Simulation summary

Calculations on w-ZnO:Mg with Mg at 33.3% of cation sites (zero stress, one Zn₃₂Mg₁₆O₄₈ special quasirandom structure (SQS), single-domain) with DFT-HSE06 (remark: not checked against measurements) yield a piezoelectric coefficient e33 of 1.31 C m⁻², a piezoelectric coefficient e31 of -0.59 C m⁻², a piezoelectric coefficient e15 of -0.43 C m⁻² and a substrate-clamped piezoelectric coefficient (e31,f) of -1.25 C m⁻².
With DFT-PBEsol, we obtain for polar orthorhombic (space group No. 29) Hf₀.₅Zr₀.₅O₂ co-substituted with Y (6.25% of cation sites) and Ge (3.12% of cation sites) plus compensating O-site vacancies (1.56% of O sites) (zero stress, single Zr₁₅Hf₁₄Y₂GeO₆₃ SQS, single domain, axis 1 ∥ long axis, axis 3 ∥ P (fluorite reference)) (remark: not checked against measurements; functionals disagree widely) a piezoelectric coefficient e33 of -1.25 C m⁻².
Calculations on wurtzite AlN alloyed with Sr and Hf at 4.17% and 4.17% of the cation sites, respectively (zero stress, one Al₄₄Sr₂Hf₂N₄₈ special quasirandom structure (SQS), single-domain) with DFT-HSE06 (remark: not checked against measurements) yield a piezoelectric coefficient e33 of 1.72 C m⁻², a piezoelectric coefficient e31 of -0.59 C m⁻², a piezoelectric coefficient e15 of -0.35 C m⁻² and a substrate-clamped piezoelectric coefficient (e31,f) of -1.20 C m⁻².
With DFT-r2SCAN, we obtain for polar o-Hf₀.₅Zr₀.₅O₂ with 12.5% of the cations replaced by Ti (zero stress, single Hf₁₄Zr₁₄Ti₄O₆₄ SQS, single domain, axis 1 ∥ long axis, axis 3 ∥ P (fluorite reference)) (remark: not checked against measurements; functionals disagree widely) a piezoelectric coefficient e33 of -2.26 C m⁻².
With DFT-r2SCAN, we obtain for polar orthorhombic (Pca21) HfO2 with Ca on 3.12% of the cation sites and compensating vacancies on 1.56% of the O sites ((111) film at -1% biaxial strain, one quasi-random Hf31CaO63 cell, single domain, axis 1 the long one and 3 along the polarization as counted from fluorite) (remark: not checked against measurements) a piezoelectric coefficient e33 of -1.28 C m⁻², a piezoelectric coefficient e31 of -1.37 C m⁻², a piezoelectric coefficient e32 of -1.43 C m⁻², a piezoelectric coefficient e15 of -0.20 C m⁻² and a piezoelectric coefficient e24 of 0.59 C m⁻².
Calculations on wurtzite GaN:Zn (18.8% of cation sites) with compensating N vacancies (6.25% of N sites) (zero stress, one Ga₃₉Zn₉N₄₅ special quasirandom structure (SQS), single-domain) with r²SCAN+rVV10 (remark: not checked against measurements) yield a piezoelectric coefficient e33 of 0.85 C m⁻², a piezoelectric coefficient e31 of -0.46 C m⁻², a piezoelectric coefficient e15 of -0.30 C m⁻² and a substrate-clamped piezoelectric coefficient (e31,f) of -0.70 C m⁻².
Calculations on Pca2₁ ZrO₂ with 6.25% Sc on cation sites, compensated by vacancies on 1.56% of O sites ((111) thin film under -2% epitaxial strain, equal biaxial, one Zr₃₀Sc₂O₆₃ SQS supercell, single-domain, Cartesian 1 along the longest lattice vector of the polar cell, 3 along +P with fluorite as the zero of polarization) with DFT-PBEsol (remark: not checked against measurements) yield a piezoelectric coefficient e33 of -1.79 C m⁻², a piezoelectric coefficient e31 of -0.81 C m⁻², a piezoelectric coefficient e32 of -1.79 C m⁻², a piezoelectric coefficient e15 of -0.11 C m⁻² and a piezoelectric coefficient e24 of 0.79 C m⁻².
Calculations on wurtzite GaN:Zn (12.5% of cation sites) with compensating N vacancies (4.17% of N sites) (zero stress, one Ga₄₂Zn₆N₄₆ special quasirandom structure (SQS), single-domain) with DFT-r2SCAN (remark: not checked against measurements) yield a piezoelectric coefficient e33 of 0.74 C m⁻², a piezoelectric coefficient e31 of -0.42 C m⁻², a piezoelectric coefficient e15 of -0.28 C m⁻² and a substrate-clamped piezoelectric coefficient (e31,f) of -0.61 C m⁻².
Calculations on Mo-substituted orthorhombic Pca2_1 HfO₂ (Mo on 6.25% of cation sites) compensated by vacancies on 3.12% of cation sites (zero stress, single Hf₂₉Mo₂O₆₄ SQS, single domain, axis 1 ∥ long axis, axis 3 ∥ P (fluorite reference)) with DFT (LDA) (remark: not checked against measurements) yield a piezoelectric coefficient e33 of -1.43 C m⁻², a piezoelectric coefficient e31 of -1.55 C m⁻², a piezoelectric coefficient e32 of -1.29 C m⁻², a piezoelectric coefficient e15 of -0.19 C m⁻² and a piezoelectric coefficient e24 of 0.63 C m⁻².
Calculations on wurtzite GaN alloyed with Li and Si at 8.33% and 16.7% of the cation sites, respectively (zero stress, one Ga₃₆Si₈Li₄N₄₈ special quasirandom structure (SQS), single-domain) with DFT (LDA) (remark: not checked against measurements) yield a piezoelectric coefficient e33 of 0.85 C m⁻², a piezoelectric coefficient e31 of -0.41 C m⁻², a piezoelectric coefficient e15 of -0.31 C m⁻² and a substrate-clamped piezoelectric coefficient (e31,f) of -0.61 C m⁻².
Calculations on Gd,F-codoped polar orthorhombic ZrO₂ (Pca2₁) with Gd on 12.5% of cation sites and F on 6.25% of anion sites (zero stress, single Zr₂₈Gd₄O₆₀F₄ SQS, single domain, axis 1 ∥ long axis, axis 3 ∥ P (fluorite reference)) with DFT-r2SCAN (remark: not checked against measurements) yield a piezoelectric coefficient e33 of -1.26 C m⁻², a piezoelectric coefficient e31 of -1.60 C m⁻², a piezoelectric coefficient e32 of -1.47 C m⁻², a piezoelectric coefficient e15 of -0.24 C m⁻² and a piezoelectric coefficient e24 of 0.66 C m⁻².
Calculations on Pca2₁ HfO₂ with 3.12% Sr on cation sites, compensated by vacancies on 1.56% of O sites (zero stress, single Hf₃₁SrO₆₃ SQS, single domain, axis 1 ∥ long axis, axis 3 ∥ P (fluorite reference)) with DFT (LDA) (remark: not checked against measurements) yield a piezoelectric coefficient e33 of -1.46 C m⁻², a piezoelectric coefficient e31 of -1.16 C m⁻², a piezoelectric coefficient e32 of -1.45 C m⁻², a piezoelectric coefficient e15 of -0.15 C m⁻² and a piezoelectric coefficient e24 of 0.63 C m⁻².
With DFT-r2SCAN, we obtain for Pca2₁ HfO₂ with 6.25% Al on cation sites, compensated by vacancies on 1.56% of O sites ((001) thin film under -2% epitaxial strain, equal biaxial, one Hf₃₀Al₂O₆₃ SQS supercell, single-domain, Cartesian 1 along the longest lattice vector of the polar cell, 3 along +P with fluorite as the zero of polarization) (remark: not checked against measurements) a piezoelectric coefficient e33 of -0.58 C m⁻², a piezoelectric coefficient e31 of -1.00 C m⁻², a piezoelectric coefficient e32 of -1.45 C m⁻², a piezoelectric coefficient e15 of -0.13 C m⁻² and a piezoelectric coefficient e24 of 0.96 C m⁻².
With DFT-PBEsol, we obtain for polar orthorhombic (Pca21) HfO2 with Al on 6.25% of the cation sites and F on 3.12% of the anion sites (stress-free, one quasi-random Hf30Al2O62F2 cell, single domain, axis 1 the long one and 3 along the polarization as counted from fluorite) (remark: not checked against measurements) a piezoelectric coefficient e33 of -1.55 C m⁻², a piezoelectric coefficient e31 of -2.17 C m⁻², a piezoelectric coefficient e32 of -1.39 C m⁻², a piezoelectric coefficient e15 of -0.78 C m⁻² and a piezoelectric coefficient e24 of 0.66 C m⁻².
Calculations on wurtzite Al₀.₇₅Sc₀.₂₅N alloyed with Zn and Zr at 8.33% and 8.33% of the cation sites, respectively (zero stress, one Al₂₈Sc₁₂Zr₄Zn₄N₄₈ special quasirandom structure (SQS), single-domain) with DFT-PBEsol (remark: not checked against measurements) yield a piezoelectric coefficient e33 of 2.83 C m⁻², a piezoelectric coefficient e31 of -0.75 C m⁻², a piezoelectric coefficient e15 of -0.28 C m⁻² and a substrate-clamped piezoelectric coefficient (e31,f) of -2.80 C m⁻².
With DFT-r2SCAN, we obtain for w-GaN:Sc with Sc at 25% of cation sites ((0001) layer biaxially strained by -3%, one quasi-random Ga₃₆Sc₁₂N₄₈ structure, one polar domain) (remark: not checked against measurements) a piezoelectric coefficient e33 of 0.66 C m⁻², a piezoelectric coefficient e31 of -0.66 C m⁻², a piezoelectric coefficient e15 of -0.44 C m⁻² and a substrate-clamped piezoelectric coefficient (e31,f) of -0.91 C m⁻².
With r²SCAN+rVV10, we obtain for polar orthorhombic (Pca21) Hf0.5Zr0.5O2 ((011) film at +3% biaxial strain, one quasi-random Hf16Zr16O64 cell, single domain, axis 1 the long one and 3 along the polarization as counted from fluorite) (remark: not checked against measurements) a piezoelectric coefficient e33 of -2.13 C m⁻², a piezoelectric coefficient e31 of -4.10 C m⁻², a piezoelectric coefficient e32 of -2.45 C m⁻², a piezoelectric coefficient e15 of -0.73 C m⁻² and a piezoelectric coefficient e24 of 0.56 C m⁻².
With DFT-r2SCAN, we obtain for wurtzite AlN alloyed with Li and Ta at 12.5% and 12.5% of the cation sites, respectively (zero stress, one Al₃₆Li₆Ta₆N₄₈ special quasirandom structure (SQS), single-domain) (remark: not checked against measurements; the gap is narrow, which makes responses unsure) a piezoelectric coefficient e33 of 1.65 C m⁻², a piezoelectric coefficient e31 of -0.67 C m⁻², a piezoelectric coefficient e15 of -0.20 C m⁻² and a substrate-clamped piezoelectric coefficient (e31,f) of -1.53 C m⁻².
Calculations on wurtzite Al0.67Sc0.33N with Mg on 4.17% of the cation sites and Si on 4.17% of the cation sites (stress-free, one quasi-random Al28Sc16Si2Mg2N48 cell, single domain) with DFT-PBEsol (remark: not checked against measurements) yield a piezoelectric coefficient e33 of 2.62 C m⁻², a piezoelectric coefficient e31 of -0.74 C m⁻², a piezoelectric coefficient e15 of -0.26 C m⁻² and a substrate-clamped piezoelectric coefficient (e31,f) of -2.63 C m⁻².
Calculations on w-BeO:Mg with Mg at 25% of cation sites (zero stress, one Be₃₆Mg₁₂O₄₈ special quasirandom structure (SQS), single-domain) with DFT (LDA) (remark: not checked against measurements) yield a piezoelectric coefficient e33 of 1.43 C m⁻², a piezoelectric coefficient e31 of -0.59 C m⁻², a piezoelectric coefficient e15 of -0.27 C m⁻² and a substrate-clamped piezoelectric coefficient (e31,f) of -1.15 C m⁻².
Calculations on w-Al₀.₆₇Sc₀.₃₃N:Y with Y at 16.7% of cation sites ((0001) layer biaxially strained by +2%, one quasi-random Al₂₄Sc₁₆Y₈N₄₈ structure, one polar domain) with DFT-r2SCAN (remark: not checked against measurements) yield a piezoelectric coefficient e33 of 3.40 C m⁻², a piezoelectric coefficient e31 of -0.73 C m⁻², a piezoelectric coefficient e15 of -0.11 C m⁻² and a substrate-clamped piezoelectric coefficient (e31,f) of -3.51 C m⁻².
With DFT-PBEsol, we obtain for polar o-Hf₀.₅Zr₀.₅O₂ with 18.8% of the cations replaced by Ce (zero stress, single Hf₁₃Zr₁₃Ce₆O₆₄ SQS, single domain, axis 1 ∥ long axis, axis 3 ∥ P (fluorite reference)) (remark: not checked against measurements) a piezoelectric coefficient e33 of -1.27 C m⁻², a piezoelectric coefficient e31 of -0.91 C m⁻², a piezoelectric coefficient e32 of -1.29 C m⁻², a piezoelectric coefficient e15 of -0.08 C m⁻² and a piezoelectric coefficient e24 of 0.74 C m⁻².
With r²SCAN+rVV10, we obtain for Pca2₁ ZrO₂ with 3.12% Zn on cation sites, compensated by vacancies on 1.56% of O sites ((111) thin film under 0% epitaxial strain, equal biaxial, one Zr₃₁ZnO₆₃ SQS supercell, single-domain, Cartesian 1 along the longest lattice vector of the polar cell, 3 along +P with fluorite as the zero of polarization) (remark: not checked against measurements) a piezoelectric coefficient e33 of -1.55 C m⁻², a piezoelectric coefficient e31 of -1.67 C m⁻², a piezoelectric coefficient e32 of -1.94 C m⁻², a piezoelectric coefficient e15 of -0.23 C m⁻² and a piezoelectric coefficient e24 of 0.67 C m⁻².
With DFT (LDA), we obtain for wurtzite Al0.83Sc0.17N with Ga on 16.7% of the cation sites (stress-free, one quasi-random Al32Sc8Ga8N48 cell, single domain) (remark: not checked against measurements) a piezoelectric coefficient e33 of 1.91 C m⁻², a piezoelectric coefficient e31 of -0.70 C m⁻², a piezoelectric coefficient e15 of -0.33 C m⁻² and a substrate-clamped piezoelectric coefficient (e31,f) of -1.56 C m⁻².